| Crystal | Symmetry | Theory | Remark | E$_{f}$ [eV/atom] |
|---|---|---|---|---|
| Zn3S2Se | Cmc21 | OFR2 | doubtful: it includes the strain energy of another functional's geometry | -0.8 |
| Ta-W-Pd compound TaWPd$_{6}$ | Cmmm, no. 65 | vdW-DF3-opt1 | - | -0.3 |
| BAl$_{4}$As$_{4}$Sb | Imm2, no. 44 | PBEsol | - | -0.1 |
| K$_{4}$Br$_{2}$IClF$_{4}$ | Amm2, no. 38 | PBEsol | - | -1.9 |
| potassium hexafluoroiridate(V) (KIrF$_{6}$) | R$\bar{3}$m, no. 166 | HSE06 | - | -2.0 |
| HfSiGe$_{2}$O$_{8}$ | C2/m, no. 12 | r2SCAN | - | -2.5 |
| NbPtCuAl | F-43m | MS2 | doubtful: it includes the strain energy of another functional's geometry | -0.5 |
| cadmium indium oxide Cd$_{3}$In$_{2}$O$_{6}$ | R3m, no. 160 | HSE06 | - | -1.3 |
| Zr4InB2Se | P-6m2 | r2SCAN+rVV10 | doubtful: it includes the strain energy of another functional's geometry | -0.9 |
| strontium gold arsenide Sr$_{2}$AuAs | Fm$\bar{3}$m, no. 225 | RPA@r2SCAN | - | -1.1 |
| Ga$_{4}$As$_{2}$PSb | I$\bar{4}$, no. 82 | AM05 | - | -0.3 |
| Ga$_{4}$AlP$_{4}$Sb | Imm2, no. 44 | MACE-MPA-0 (machine-learned potential) | - | -0.4 |
| RbAlO2 | I-42d | PBEsol | - | -2.6 |
| PbSi$_{5}$C$_{6}$ | P31m, no. 157 | mBEEF | - | 0.0 |
| Sr-Co-Ru compound Sr$_{8}$Co$_{3}$Ru | Pm$\bar{3}$m, no. 221 | HSE06 | doubtful | 0.4 |
| TiMo5Si4 | P4/mmm | PBEsol | - | -0.2 |
| PbGe$_{2}$SSe$_{2}$ | P$\bar{3}$m1, no. 164 | LDA | doubtful: it includes the strain energy of another functional's geometry | -0.3 |
| LiZrIrGe | F-43m | HSE06 | - | -0.9 |
| Mg$_{2}$Pb$_{4}$Se$_{5}$Te | P3m1, no. 156 | PBEsol | - | -0.5 |
| Cu$_{2}$AsTe | P$\bar{6}$m2, no. 187 | r2SCAN | - | 0.1 |
| Pt-Ag-Cu compound PtAgCu$_{6}$ | P4/mmm, no. 123 | r2SCAN | - | 0.0 |
| ZrTiCu | I4mm | MS-B86bl | - | -0.1 |
| VTiSiC$_{3}$ | P3m1, no. 156 | RPA@PBEsol | doubtful: it includes the strain energy of another functional's geometry | 0.0 |
| cesium platinum carbide Cs$_{2}$PtC$_{2}$ | P$\bar{3}$m1, no. 164 | rSCAN | - | -0.2 |
| Sn2STe3 | P-3m1 | rVV10 | - | -0.1 |
| lithium lead selenide Li$_{2}$PbSe$_{2}$ | P$\bar{3}$m1, no. 164 | HSE06 | - | -1.1 |
| In$_{2}$S$_{2}$Se | R$\bar{3}$m, no. 166 | rVV10 | - | -0.6 |
| barium lanthanum oxide Ba$_{3}$La$_{4}$O$_{9}$ | R3, no. 146 | AM05 | doubtful: it includes the strain energy of another functional's geometry | -3.0 |
| GaAl3As2BiSb | Cm | PBEsol+D3(BJ) | - | -0.1 |
| Y2CdCu3 | P4mm | mBEEF | doubtful: it includes the strain energy of another functional's geometry | -0.2 |
| molybdenum iron aluminum nitride MoFe$_{2}$AlN | P4/mmm, no. 123 | r2SCAN | - | -0.2 |
| rhombohedral perovskite lanthanum gallate | - | PBEsol | - | -2.8 |